Compound	Space group	Case	Theory	Electron effective mass m* [m₀]
MgCd2Cl6	P-31m	sheet, 2 layers	GLLB-SC	0.51